DFT results

[r²SCAN-D4//ωB97X-D3(BJ)] dissociation of gaseous Si(OH) into Si and OH (remark: not checked against measurements): bond dissociation energy at 0 K = 4.97 eV
[PBE0-D3(BJ)//ωB97X-D3(BJ)] gas-phase dissociation MoCpF2 → MoF2 + Cp (remark: not checked against measurements; a ground state's spin is unsure): bond dissociation energy at 0 K = 3.53 eV
[ωB97M-V//ωB97X-D3(BJ)] MoCl₅(NH₂)(g) dissociating to MoCl₅(g) and NH₂(g) (remark: not checked against measurements): bond dissociation energy at 0 K = 1.23 eV
[B2GP-PLYP-D3(BJ)//ωB97X-D3(BJ)] the gas-phase dissociation SiH3(OSiMe3) → SiH3 + OSiMe3 (remark: not checked against measurements): bond dissociation energy at 0 K = 5.55 eV
[ωB97M-V//ωB97X-D3(BJ)] gas-phase dissociation MoCp2Me2 → MoCpMe2 + Cp (remark: not checked against measurements; a ground state's spin is unsure): bond dissociation energy at 0 K = 3.64 eV
[r²SCAN-D4//ωB97X-D3(BJ)] ReOF₃ + F channel of gas-phase ReOF₄ dissociation (remark: not checked against measurements): bond dissociation energy at 0 K = 4.96 eV
[ωB97M-V//ωB97X-D3(BJ)] the gas-phase dissociation AlCl(NH2) → Al(NH2) + Cl (remark: not checked against measurements): bond dissociation energy at 0 K = 3.16 eV
[CCSD(T)//ωB97X-D3(BJ)] the gas-phase dissociation InCl(AsH3) → In(AsH3) + Cl (remark: not checked against measurements): bond dissociation energy at 0 K = 4.50 eV
[ωB97M-V//ωB97X-D3(BJ)] SnF₄(AsH₃)(g) dissociating to SnF₄(g) and AsH₃(g) (remark: not checked against measurements): bond dissociation energy at 0 K = 0.42 eV
[B2GP-PLYP-D3(BJ)//ωB97X-D3(BJ)] gas-phase dissociation Ni(dmamp) → Ni + dmamp, dmamp: 1-dimethylamino-2-methyl-2-propoxo (remark: not checked against measurements; the double hybrid and the other functionals disagree; spin-contaminated; an electronic state is unsure): bond dissociation energy at 0 K = 2.79 eV
[r²SCAN-D4//ωB97X-D3(BJ)] the gas-phase dissociation Si(OMe)2(OEt) → Si(OMe)2 + OEt (remark: not checked against measurements; a structure keeps a stray imaginary mode): bond dissociation energy at 0 K = 2.86 eV
[ωB97M-V//ωB97X-D3(BJ)] GeFCl + Cl channel of gas-phase GeFCl₂ dissociation (remark: not checked against measurements): bond dissociation energy at 0 K = 1.74 eV
[CCSD(T)//ωB97X-D3(BJ)] the gas-phase dissociation B(SH)3 → B(SH)2 + SH (remark: not checked against measurements): bond dissociation energy at 0 K = 4.28 eV
[CCSD(T)//ωB97X-D3(BJ)] the gas-phase dissociation MoBr2(CO)2 → MoBr2(CO) + CO (remark: not checked against measurements): bond dissociation energy at 0 K = 1.71 eV
[ωB97M-V//ωB97X-D3(BJ)] gas-phase dissociation ZrCp(NMe2) → ZrCp + NMe2 (remark: not checked against measurements; a ground state's spin is unsure): bond dissociation energy at 0 K = 3.81 eV
[CCSD(T)//ωB97X-D3(BJ)] SnH(NH₂)₃(g) dissociating to SnH(NH₂)₂(g) and NH₂(g) (remark: not checked against measurements): bond dissociation energy at 0 K = 3.22 eV